First-principles data

[PBEsol on HSE06 geometries] monoclinic zirconium oxide (space group P2_1/c, monoclinic), complex of lanthanum incorporated on the zirconium sublattice and a hydrogen interstitial defect, charge -1, spin 1/2, about C1 symmetry, nucleus: Zr with 7 O at 2.14 to 2.23 Å and 1 H at 2.37 Å, with the most spin (remark: hardly checked against measurements for such a metal; this charge is never the stable one; the orbital term is left out, and may be large; the isotropic part lacks core polarization): axial hyperfine parameter b of ⁹¹Zr (defined by A∥ = a + 2b) = -10.1 MHz